{"formula": "intermediate formed when ScCl3 undergoes gas-phase ligand exchange with Al(C2H5)3 to yield Sc(C2H5)Cl2 and Al(C2H5)2Cl", "case": "singlet state, after bond formation but before bond cleavage", "xc": "ωB97M-V//ωB97X-D3(BJ)", "remark": "not checked against measurements", "enthalpy at 298 K relative to the separated reactants [kJ/mol]": -150.9}
{"formula": "reactant complex of the gas-phase ligand exchange Si(CH3)3(N(CH3)2) + Zn(C2H5)2 → Si(CH2CH3)(CH3)2(N(CH3)2) + Zn(C2H5)(CH3)", "case": "S = 0", "xc": "PBE0-D3(BJ)//ωB97X-D3(BJ)", "remark": "not checked against measurements", "enthalpy at 298 K relative to the separated reactants [kJ/mol]": -35.6}
{"formula": "an intermediate of the gas-phase ligand exchange TaBr5 + AlCl3 → TaBr4Cl + AlBrCl2", "case": "singlet, with both the old and the new bonds", "xc": "r2SCAN-D4//ωB97X-D3(BJ)", "remark": "not checked against measurements", "enthalpy at 298 K relative to the separated reactants [kJ/mol]": -89.3}
{"formula": "product complex of the gas-phase protolysis WH2Cp2 + N2H4 → WH2(NH2NH)Cp + CpH", "case": "S = 0", "xc": "ωB97M-V//ωB97X-D3(BJ)", "remark": "not checked against measurements", "enthalpy at 298 K relative to the separated reactants [kJ/mol]": 68.1}
{"formula": "intermediate of the gas-phase reaction MoO2Br2 + Si(NH2)3 → MoO2Br + SiBr(NH2)3", "case": "doublet, with both the old and the new bonds; second reactant: a molecular model of a K centre, which is a threefold Si with an unpaired electron; surface modeled: silicon nitride", "xc": "PBE0-D3(BJ)//ωB97X-D3(BJ)", "remark": "not checked against measurements", "enthalpy at 298 K relative to the separated reactants [kJ/mol]": -170.4}
{"formula": "reactant complex (RC) of the protolysis Zn(CH3)2(g) + N2H4(g) → Zn(NH2NH)(CH3)(g) + CH4(g)", "case": "S = 0", "xc": "r2SCAN-D4//ωB97X-D3(BJ)", "remark": "not checked against measurements", "enthalpy at 298 K relative to the separated reactants [kJ/mol]": -39.9}
{"formula": "an intermediate of the gas-phase ligand exchange SiF4 + Al(CH3)2Cl → SiClF3 + Al(CH3)2F", "case": "singlet, with both the old and the new bonds", "xc": "r2SCAN-D4//ωB97X-D3(BJ)", "remark": "not checked against measurements", "enthalpy at 298 K relative to the separated reactants [kJ/mol]": 6.7}
{"formula": "product complex of the gas-phase reaction WF6 + Si(OH)2(OSiH3)2 → W(OSi(OH)(OSiH3)2)F5 + HF", "case": "singlet; second reactant: a molecular model of a geminal silanol; surface modeled: silica", "xc": "PBE0-D3(BJ)//ωB97X-D3(BJ)", "remark": "not checked against measurements", "enthalpy at 298 K relative to the separated reactants [kJ/mol]": -50.8}
{"formula": "entrance-channel complex of the gas-phase TaBr5 + AlI3 → TaBr4I + AlBrI2 exchange reaction", "case": "S = 0", "xc": "PBE0-D3(BJ)//ωB97X-D3(BJ)", "remark": "not checked against measurements", "enthalpy at 298 K relative to the separated reactants [kJ/mol]": -52.9}
{"formula": "reactant complex of the gas-phase oxidative addition Ir(EtCp) + CH3OH → IrH(CH3O)(EtCp)", "case": "in the S = 1 spin state", "xc": "PW6B95-D3(BJ)//ωB97X-D3(BJ)", "remark": "not checked against measurements; strong spin-orbit coupling is left out", "enthalpy at 298 K relative to the separated reactants [kJ/mol]": -95.4}
{"formula": "the product complex of the gas-phase abstraction MoF6 + CH3 → MoF5 + CH3F", "case": "doublet", "xc": "PBE0-D3(BJ)//ωB97X-D3(BJ)", "remark": "not checked against measurements", "enthalpy at 298 K relative to the separated reactants [kJ/mol]": -142.6}
{"formula": "the reactant complex of the gas-phase reaction MoH2Cp2 + Si(OH)(NH2)3 → MoH2(OSi(NH2)3)Cp + CpH", "case": "singlet; second reactant: a molecular model of a silanol on nitride; surface modeled: silicon nitride", "xc": "PW6B95-D3(BJ)//ωB97X-D3(BJ)", "remark": "not checked against measurements", "enthalpy at 298 K relative to the separated reactants [kJ/mol]": -35.7}
{"formula": "the reactant complex of the gas-phase insertion HfCl4 + SiCl2 → Hf(SiCl3)Cl3", "case": "singlet", "xc": "PBE0-D3(BJ)//ωB97X-D3(BJ)", "remark": "not checked against measurements", "enthalpy at 298 K relative to the separated reactants [kJ/mol]": -70.7}
{"formula": "intermediate formed when WOF4 undergoes gas-phase ligand exchange with AlH3 to yield WH(O)F3 and AlH2F", "case": "singlet state, after bond formation but before bond cleavage", "xc": "PBE0-D3(BJ)//ωB97X-D3(BJ) (ωB97X-V for some structures)", "remark": "not checked against measurements", "enthalpy at 298 K relative to the separated reactants [kJ/mol]": -123.7}
{"formula": "pre-reaction complex in the gas-phase reaction of HfCl4 with Si(NH2)(OSiH3)3 to give Hf(NHSi(OSiH3)3)Cl3 and HCl", "case": "singlet; second reactant: a molecular model of an amino group on oxide; surface modeled: silicon oxynitride", "xc": "ωB97M-V//ωB97X-D3(BJ)", "remark": "not checked against measurements", "enthalpy at 298 K relative to the separated reactants [kJ/mol]": -127.3}
{"formula": "the reactant complex of the gas-phase silylation RhCl(CO)2 + SiH4 → Rh(SiH3)(CO)2 + HCl", "case": "singlet", "xc": "ωB97M-V//ωB97X-D3(BJ)", "remark": "not checked against measurements", "enthalpy at 298 K relative to the separated reactants [kJ/mol]": -76.8}
{"formula": "reactant complex of the gas-phase abstraction Ru(cymene)(tmm) + CH3 → Ru(cyclo[C(C(CH3)2)CHCHC(CH3)CHCH])(tmm) + CH4", "case": "doublet; cymene: p-cymene, tmm: trimethylenemethane", "xc": "PBE0-D3(BJ)//ωB97X-D3(BJ)", "remark": "not checked against measurements", "enthalpy at 298 K relative to the separated reactants [kJ/mol]": -4.4}
{"formula": "product complex of the gas-phase reaction MoCl5 + Si(OH)(NH2)3 → Mo(OSi(NH2)3)Cl4 + HCl", "case": "doublet; second reactant: a molecular model of a silanol on nitride; surface modeled: silicon nitride", "xc": "PBE0-D3(BJ)//ωB97X-D3(BJ)", "remark": "not checked against measurements", "enthalpy at 298 K relative to the separated reactants [kJ/mol]": -113.7}
{"formula": "complex formed between HfI4 and CH3 prior to the gas-phase abstraction yielding HfI3 and CH3I", "case": "spin multiplicity 2", "xc": "PBE0-D3(BJ)//ωB97X-D3(BJ)", "remark": "not checked against measurements; strong spin-orbit coupling is left out", "enthalpy at 298 K relative to the separated reactants [kJ/mol]": -17.5}
{"formula": "entrance-channel complex of the gas-phase AlCl3 + Si2H6 → AlHCl2 + SiH3SiH2Cl exchange reaction", "case": "S = 0", "xc": "PBE0-D3(BJ)//ωB97X-D3(BJ)", "remark": "not checked against measurements", "enthalpy at 298 K relative to the separated reactants [kJ/mol]": -35.8}
{"formula": "reactant complex of the gas-phase ligand exchange MoO2(acac)2 + AlH3 → MoH(O)2(acac) + AlH2(acac)", "case": "singlet; acac: acetylacetonate", "xc": "ωB97M-V//ωB97X-D3(BJ) (ωB97X-V for some structures)", "remark": "not checked against measurements", "enthalpy at 298 K relative to the separated reactants [kJ/mol]": -113.4}
{"formula": "the product complex of the gas-phase ligand exchange Cu(iPr-amd) + AlCl3 → CuCl + Al(iPr-amd)Cl2", "case": "singlet; iPr-amd: N,N'-diisopropylacetamidinate", "xc": "PBE0-D3(BJ)//ωB97X-D3(BJ)", "remark": "not checked against measurements", "enthalpy at 298 K relative to the separated reactants [kJ/mol]": -307.3}
{"formula": "entrance-channel complex of the gas-phase Rh(CH2CHCH2)3 + Al(CH3)2Cl → Rh(CH2CHCH2)2Cl + Al(CH2CHCH2)(CH3)2 exchange reaction", "case": "S = 0", "xc": "ωB97M-V//ωB97X-D3(BJ)", "remark": "not checked against measurements", "enthalpy at 298 K relative to the separated reactants [kJ/mol]": -56.3}
{"formula": "product complex of the vapor-phase ligand redistribution WCl5 + AlI3 → WCl4I + AlClI2", "case": "spin multiplicity 2", "xc": "PW6B95-D3(BJ)//ωB97X-D3(BJ)", "remark": "not checked against measurements; strong spin-orbit coupling is left out", "enthalpy at 298 K relative to the separated reactants [kJ/mol]": -124.8}